First-principles data

Calculations on the (100) facet of UPAs (P4/nmm, No. 129) (film thickness 3.8 Å) with DFT (PBEsol) yield a surface energy of 1.39 J/m^2. With DFT (PBEsol), we obtain for a substitutional cadmium impurity at the lutetium site (Cd_Lu) in LiLuC2O6 (R-3, No. 148) (substituted fraction x = 1/4) a total magnetization of the cell of 1 μ_B and a highest spin magnetic moment among all atomic sites of 0.054 μ_B. Calculations on the (110) facet of HfNbIn (I4mm, No. 107) (film thickness 17.5 Å) with hybrid DFT (HSE06) yield a D(E) averaged from about 0.2 eV below to about 0.2 eV above E_F of 0.891 states/eV per atom. With DFT (r2SCAN), we obtain for Na3Cu3P2Se4S4 (P1, No. 1) an average volume per atom of 22.0 Å3/atom. With PET-OMAD-S (machine-learned potential), we obtain for ordered Mg0.75Zn0.125Hg0.125Se0.75Te0.25 (Cm, No. 8) a bulk elastic modulus of 44 GPa. Calculations on a neutral Au vacancy in BaCaAu2As2 (P-3m1) (24-atom cell, from the pure elements) with DFT (r2SCAN) (remark: doubtful) yield a formation energy E_f of 0.79 eV. With hybrid DFT (HSE06), we obtain for the (0001) facet of NiCu2 (P-3m1, No. 164) (film thickness 6.1 Å) a work function of 4.77 eV. Calculations on the (110) facet of Pd4P (I41/a, No. 88) (film thickness 3.6 Å) with hybrid DFT (HSE06) yield a theoretical energy band gap of 0.00 eV. Calculations on Rh7In3 (P-1, No. 2) with hybrid DFT (HSE06) yield a D(E) averaged from about 0.4 eV below to about 0.4 eV above E_F of 0.627 states/eV per atom. With rVV10, we obtain for 1T-vanadium diselenide a D(E) averaged from about 0.4 eV below to about 0.4 eV above E_F of 0.701 states/eV per atom, a spin polarisation of the electronic states near the Fermi level of 28.35 % and a highest spin magnetic moment among all atomic sites of 0.796 μ_B. Calculations on a substitutional sulfur impurity at the fluorine site (S_F) in Sr2CN2F2 (P-3m1, No. 164) (substituted fraction x = 1/8) with DD-PBE0 yield a theoretical width of the largest electronic gap close to E_F of 3.667 eV, a theoretical HOMO-LUMO energy gap ΔE_HL of 2.643 eV, a total magnetization of the cell of 1 μ_B and a highest spin magnetic moment among all atomic sites of 0.695 μ_B. Calculations on a substitutional hafnium impurity at the indium site (Hf_In) (11-fold site) in Pt2In3 (P-3m1, No. 164) (Hf doping level: 11.1%) with hybrid DFT (HSE06) yield a D(E) averaged from about 0.4 eV below to about 0.4 eV above E_F of 0.223 states/eV per atom. With SCAN+rVV10, we obtain for ZrMoN2 (P31m, No. 157) (remark: doubtful: the gap is so narrow that the bands may be crossed or inverted) a theoretical energy band gap of 0.14 eV. Calculations on the (11-20) facet of ordered Rb0.5Na0.5HgBr3 (R-3, No. 148) (film thickness 10.7 Å) with hybrid DFT (HSE06) yield an average distance from each atom to its closest neighbor of 2.703 Å, a slab thickness between the outermost nuclei of 10.50 Å and a min. internuclear distance of 2.488 Å. With rVV10, we obtain for a substitutional gallium impurity at the mercury site (Ga_Hg) in HgGeTe (P3m1, No. 156) (Ga doping level: 16.7%) a D(E) averaged from about 0.4 eV below to about 0.4 eV above E_F of 0.283 states/eV per atom. With HISS, we obtain for the (110) facet of Sr2Mn2SnO8 (C2/m, No. 12) (film thickness 10.4 Å) a theoretical energy band gap of 3.56 eV. With DD-r²SCANH, we obtain for V substituting for Hf in HfSnPt2Se8 (P2/m) (1 in 4) (remark: doubtful) a total magnetization of the cell of 1 μ_B. With hybrid DFT (HSE06), we obtain for CaTi2Ga4 (I4/mmm) a D(E) averaged from about 0.4 eV below to about 0.4 eV above E_F of 0.559 states/eV per atom, a polycrystalline shear modulus in the Voigt-Reuss-Hill approximation of 52.43 GPa, a modulus of elasticity (Hill average) of 131.4 GPa, a C11 of 148.1 GPa, a C12 of 63.86 GPa and a C13 of 64.64 GPa. Calculations on the (10-10) facet of RbTlI2 (R-3m, No. 166) (film thickness 7.2 Å) with N12-SX yield an electron affinity of 1.70 eV. With DFT (LDA), we obtain for a substitutional cadmium impurity at the silver site (Cd_Ag) in TiAg2 (P6/mmm, No. 191) (substituted fraction x = 1/18) (remark: doubtful: it includes the strain energy of another functional's geometry) a substitution energy of -0.23 eV. With DFT (PBEsol), we obtain for the (110) facet of Au5Ag4Zn4 (I4/m, No. 87) (film thickness 14.2 Å) a D(E) averaged from about 0.2 eV below to about 0.2 eV above E_F of 0.311 states/eV per atom. Calculations on NaCuCd4In2S8 (Amm2) with hybrid DFT (HSE06) yield a theoretical energy band gap of 1.73 eV. Calculations on PdCu3Ga3 (P63/m, No. 176) with PET-OMAD-S (machine-learned potential) (remark: without LO-TO splitting) yield a highest-frequency Γ mode without LO–TO splitting of 235 cm^-1. Calculations on AgCu3Al2 (P3m1) with EAM (force field) yield an average volume per atom of 14.5 Å3/atom.